First-principles data

1. Sc₄Sb₃AsO₁₂ (space group R3m): HSE06 enthalpy of formation -2.45 eV/atom
2. Sc₃Zr (space group Pmmn): PBEsol N(E) within ~0.4 eV of EF 1.507 states/eV per atom, arithmetic mean of the Voigt and Reuss shear moduli 36.99 GPa, modulus of elasticity (Hill average) 93.70 GPa, Poisson's ratio νH in the Hill approximation 0.267, polycrystalline P-wave velocity 5.348 km/s, speed of sound (shear waves, polycrystal) 3.017 km/s
3. BaMg2AuZn (space group I4mm), neutral Mg vacancy, 25-atom cell, from the pure elements: r2SCAN E_form 1.05 eV
4. Nb₃Al₂C (space group P4₁32), As incorporated on the Al sublattice (As_Al), 1 of 8 replaced: SOGGA (remark: doubtful) ΔE_sub 0.48 eV